Calculated properties

Within LDA, Cs$_{2}$PoBr$_{2}$Cl$_{4}$ in #139 (remark: doubtful: it includes the strain energy of another functional's geometry) is found to have a ΔE$_{mix}$ vs. Fm$\bar{3}$m Cs$_{2}$PoBr$_{6}$ and Fm$\bar{3}$m Cs$_{2}$PoCl$_{6}$ of 3.915 meV atom⁻¹.

Cs2PoBrCl5 in I4mm was studied in r2SCAN+rVV10 (remark: doubtful: it includes the strain energy of another functional's geometry), where its ΔE$_{mix}$ vs. Fm$\bar{3}$m Cs$_{2}$PoBr$_{6}$ and Fm$\bar{3}$m Cs$_{2}$PoCl$_{6}$ equals 3.177 meV atom⁻¹.